LDA run on Fe2Co3Ga (space group C2/m) (remark: doubtful: it includes the strain energy of another functional's geometry) finished: formation energy per atom = -0.07 eV/atom
RPA@r2SCAN run on distrontium silicate (space group #139) finished: formation energy per atom = -3.13 eV/atom; vs expt.: Sr2SiO4 (phase not stated): formation enthalpy = -2304.5 kJ/mol (298 K)
r²SCAN run on CdMg2H6 (space group #225) finished: formation energy per atom = 0.39 eV/atom
r²SCAN run on NiZr2SbP (space group #194) finished: formation energy per atom = -1.01 eV/atom